Simulation summary

Crystal & Symmetry & System & Functional & Result \\
\hline
tetragonal Rb$_2$KTeH & P4/mmm & +1% strain applied along the [100] axis & SG4 & calculated E$_g$ (direct) 2.591 eV \\
hexagonal PdCu$_2$Sn$_2$ & P$\bar{6}$m2 & - & LDA & minimum optical phonon frequency ω$_{min}$ at the Γ point (imaginary modes negative) 43.44 cm^-1 \\